Computed values

Compound, Case, Method, Remark, Net Si growth per cycle (100 °C) [atoms/nm²], Net Ti growth per cycle (100 °C) [atoms/nm²], Net Si growth per cycle (200 °C) [atoms/nm²], Net Ti growth per cycle (200 °C) [atoms/nm²], Net Si growth per cycle (300 °C) [atoms/nm²], Net Ti growth per cycle (300 °C) [atoms/nm²]
"thermal ALD of TiSi2 on Si-terminated C49-TiSi2(021) (axes a < c < b) from TiCpCl3, then SiH2I2", "doses: 10 Pa for 2 s then 100 Pa for 10 s, with 5 s purges", a mean-field microkinetic model on RPBE//rev-vdW-DF2 (worse than guessing on published processes), "this model missed its lab check; the model has no sink for the precursor's carbon, so any that stays limits growth; some by-products' volatility is assumed; no growth of TiSi2; that may be false, as this functional puts deposition too far uphill", 0.00, 0.00, 0.00, 0.00, 0.00, 0.00